With rev-vdW-DF2 on r²SCAN+rVV10 geometries, we obtain for the system of one NO molecule and an unsupported graphene layer with a benzene-like C6 unit cut out and each of the 6 rim atoms functionalized with one H (remark: r2SCAN+rVV10 missed its lab check on the few such cases measured; partly strain, at r2SCAN+rVV10's lattice constant) an energy at the translocation transition state relative to the isolated gas species and membrane of 1.21 eV.